First-principles data

At the r²SCAN+rVV10 level, iron tetrachloride [Cmmm] shows a largest spin moment on one atom of 3.380 μB. According to r²SCAN, CaMoAsO6 [P312] has a largest spin moment on one atom of 0.589 μB. At the SOGGA level, plutonium trichloride [P63/m] ((0001) plane strained biaxially by +3%) shows a largest spin moment on one atom of 5.001 μB, an energy relative to the unstrained cell of 6.011 meV/atom and a mean in-plane stress, positive in tension of 1.328 GPa. At the r²SCAN level, CoFBr [P21/m] (in the unit cell of CoFCl) shows a largest spin moment on one atom of 2.604 μB. According to LDA+U, SrFe2O6 [P-31m] (remark: not the ground state) has a largest spin moment on one atom of 2.932 μB. At the r²SCAN level, LaFeF6 [Fm-3m] (under biaxial strain of +1.6% in the (110) plane, other dimensions fixed) shows a largest spin moment on one atom of 4.208 μB, an energy relative to the unstrained cell of 5.402 meV/atom and a mean in-plane stress, positive in tension of 2.681 GPa. At the LDA level, Rb2VF4 [I4/mmm] ((001) plane strained biaxially by -0.5%) shows a largest spin moment on one atom of 2.578 μB. According to HSE03, Mg2NiO3 [P-3m1] has a largest spin moment on one atom of 1.728 μB. At the LAK level, SrVO2 [R-3m] (remark: not the ground state) shows a largest spin moment on one atom of 2.570 μB. At the BLYP+U level, NaGdSe2 [R-3m] ((0001) plane strained biaxially by -1.6%) shows a largest spin moment on one atom of 6.865 μB. According to HSE06, CaMnC2O6 [R-3] has a largest spin moment on one atom of 4.495 μB. According to AM05, CaMnS2O8 [C2/m] has a largest spin moment on one atom of 4.123 μB. At the r²SCAN level, TbSCl [P4/nmm] shows a largest spin moment on one atom of 5.952 μB. At the r²SCAN level, NiZrF6 [Fm-3m] (under biaxial strain of +1.5% in the (001) plane, other dimensions fixed) shows a largest spin moment on one atom of 1.788 μB, an energy relative to the unstrained cell of 5.312 meV/atom and a mean in-plane stress, positive in tension of 3.382 GPa. At the HISS level, V2MoS5Te [P3m1] shows a largest spin moment on one atom of 1.400 μB. At the LDA level, CdI2-type vanadium diiodide [P-3m1] (uniaxial [1-100] strain of -1.5%) shows a largest spin moment on one atom of 2.666 μB, an energy relative to the unstrained cell of 1.259 meV/atom and a uniaxial stress, positive in tension of -0.894 GPa. At the r²SCAN+rVV10 level, CoPtF6 [R-3] shows a largest spin moment on one atom of 2.701 μB. According to TASK, MnHgCl2 [C2/m] (under biaxial strain of +2.4% in the (010) plane, other dimensions fixed) has a largest spin moment on one atom of 4.609 μB. At the PBEsol level, FeAlF5 [Immm] shows a largest spin moment on one atom of 3.447 μB. According to HSE12s, Na2AuCoO4 [Cm] (under biaxial strain of +1.5% in the (100) plane, other dimensions fixed) has a largest spin moment on one atom of 1.849 μB, an energy relative to the unstrained cell of 2.034 meV/atom and a mean in-plane stress, positive in tension of 1.490 GPa. At the r²SCAN level, AgCuF6 [P312] shows a largest spin moment on one atom of 1.058 μB. At the rev-vdW-DF2 level, In2MnHgF6 [Fm-3m] shows a largest spin moment on one atom of 2.777 μB. At the r²SCAN level, Fr2RhF5 [P4/mmm] (under biaxial strain of -3% in the (001) plane, other dimensions fixed) shows a largest spin moment on one atom of 0.000 μB, an energy relative to the unstrained cell of 6.405 meV/atom and a mean in-plane stress, positive in tension of -1.580 GPa. According to r²SCAN+rVV10, Tl2MnSnSe4 [I-42m] (in the unit cell of Tl2MnSnTe4) (remark: doubtful: the result may have an error that comes from the set-up or the analysis) has a largest spin moment on one atom of 4.536 μB.